Calculated properties

Sr2Rh4SnSb3 (space group #115) by r2SCAN → density 8.07 g/cm³
TiMnAl (space group #38) by r2SCAN → states at the Fermi level per eV per atom of its element (Ti 3d) 1.02, states at the Fermi level per eV per atom of its element (Mn 3d) 0.61, states at the Fermi level per eV per atom of its element (Al 3p) 0.20
Sr6Cu2Sn7 (space group #12) by r2SCAN → states at Fermi level with spin-orbit coupling 0.36 per eV per atom
ordered PbSe0.25S0.75 (space group #65) by r²SCAN+rVV10 → formation energy -0.67 eV per atom
NdVGe3 (space group P63/mmc) by r2SCAN → mean Bader charge (Nd) 1.58 e, mean Bader charge (V) 0.87 e, mean Bader charge (Ge) -0.81 e
Ca3Ir4Ge4 (space group #71) by r2SCAN → states at the Fermi level 0.39 per eV per atom
BaIn2Te4 (space group #87) by r²SCAN+rVV10 → band centre from the valence band top (filled shells, Te 5s) -10.21 eV, electrons per atom (filled shells, Te 5p) 4.6, band centre from the valence band top (filled shells, Te 5p) -1.64 eV
Hg(NH2)Cl (space group #51) by r²SCAN with spin–orbit coupling → valence spin splitting 0.00 meV, valence spin splitting coefficient α 0.00 eV Å, conduction spin splitting 0.00 meV, conduction spin splitting coefficient α 0.00 eV Å
Sr2LaRuO6 (space group P21/c) by r2SCAN → energy above hull 25 meV/atom, cohesive energy 5.72 eV/atom, density 5.79 g/cm³
V2CoRhGe2 (space group #6) by r2SCAN → mean Bader charge (V) 1.20 e, mean Bader charge (Co) -0.81 e, mean Bader charge (Rh) -1.18 e, mean Bader charge (Ge) -0.20 e
CsKLiI3 (space group Cmcm) by r²SCAN+rVV10 → hole mass (along a) 1.3 m_e, hole mass (along b) 3.2 m_e, hole mass (along c) 20 m_e
YMoRu (space group #74), 99Ru Mössbauer spectrum by r2SCAN → isomer shift against Ru metal (Ru) 0.12 mm/s, quadrupole coupling (Ru) -0.40 mm/s, field gradient Vzz (Ru) -5.14 ×10²¹ V/m², field gradient's asymmetry (Ru) 0.25